{"compound": "B1 MgO", "system": "Mg-site vacancy, charge +2, spin 2, about D4h symmetry, nucleus: Mg with 6 O at 2.00 to 2.25 Å, 2.25 Å from the atom with the most spin, mean of 4 alike", "method": "r2SCAN on HSE06 geometries", "remark": "HSE06, which gave the structure, may spread the hole too far", "²⁵Mg nuclear quadrupole coupling constant [MHz]": 3.85, "spin-up minus spin-down electron count in the atom's Voronoi cell [electrons]": 0.004}